DFT results

- monoclinic ordered Cd0.5Zn0.5Ag (space group C2/m, no. 12): r²SCAN lattice constant a 6.036 Å, lattice constant b 6.033 Å, lattice constant c 3.779 Å, density 9.497 g/cm³, mean distance to the nearest neighbour 2.846 Å, mean distance from Cd to its 12 nearest neighbours 2.906 Å
- monoclinic MgCuF4 (space group P21/c, no. 14): PBEsol lowest optical phonon at the zone centre (negative if imaginary) 76.43 cm⁻¹
- hexagonal BaPtZn (space group P63/mmc, no. 194), -1% uniaxial strain parallel to [11-20]: r²SCAN density of states within about 0.2 eV of the Fermi level 0.421 states/eV per atom, energy relative to the unstrained cell 0.401 meV/atom, uniaxial stress, positive in tension -0.482 GPa
- rhombohedral BaLa2SnO6 (space group R3, no. 146), -1.5% uniaxial strain parallel to [0001]: PBEsol calculated band gap 3.16 eV
- orthorhombic ScGeNO2 (space group Imma, no. 74): BLYP mean electron mass 0.98 m_e
- tetragonal ordered MgGe0.5Si0.5As2 (space group I-4, no. 82): PBEsol (remark: doubtful) mean electron mass 0.11 m_e
- monoclinic CaAl2O4 (space group P21/m, no. 11), +1.6% biaxial strain parallel to (001): PBEsol lowest optical phonon at the zone centre (negative if imaginary) 140.1 cm⁻¹
- LaAgOSe (space group P4/nmm), +2% uniaxial strain along [001]: r²SCAN+D3(BJ)-ATM volume 20.0 Å³/atom
- trigonal Bi4As2Se3 (space group P-3m1, no. 164), -2% uniaxial strain parallel to [1-100]: rVV10 (remark: without LO-TO splitting) top optical phonon 166 cm-1
- Ni5Al4Si (space group P4/mmm): HSE06 energy of formation -0.67 eV/atom
- tetragonal PtAu2Zn3 (space group P4/mmm, no. 123): PBEsol (remark: without LO-TO splitting) top optical phonon 196 cm-1
- orthorhombic ordered Hf0.5Ti0.5Si (space group Amm2, no. 38): r²SCAN phonon-limited resistivity at 300 K 15.7 μΩ cm